Calculated properties

r2SCAN molecular dynamics run on OH-terminated Si(111), recoil ejection of Si from the surface, Si given 13.62 eV along the outward surface normal, 4 Si-Si bonds to the rest of the surface, Δz = 2.92 Å below the highest atom, 1.15 nm² cell, 0 K, single run finished: maximum force opposing ejection of the Si atom = 4.95 eV/Å, height gained by the silicon atom at the force maximum = 1.79 Å, off-normal flight angle at the point of Si escape = 5 °, kinetic energy of the outgoing silicon atom transverse to the surface normal as it comes free = 0.00 eV, kinetic energy in the slab upon escape of the silicon atom = 2.00 eV, greatest atomic displacement in the substrate at the instant the recoiling Si escapes = 2.78 Å
optB88-vdW//rev-vdW-DF2 run on reaction Pt(CH3)2(CO)2(g) + 3 O3(g) → Pt(s) + 5/2 CO2(g) + 3 O2(g) + 3/2 CH4(g) (remark: this method missed its lab check, putting depositions too far uphill) finished: reaction energy (electronic) = -12.63 eV, ΔrG at 200 °C, pi = 1 bar for every gas = -14.20 eV, ΔrG at 300 °C, pi = 1 bar for every gas = -14.53 eV, ΔrG at 400 °C, pi = 1 bar for every gas = -14.85 eV